Computed values

CrRbTe₂ [No. 164] / r2SCAN+rVV10 / formation energy -0.79 eV/atom
Ca2YAs2 [P-3m1] / r2SCAN meta-GGA / formation energy -1.32 eV/atom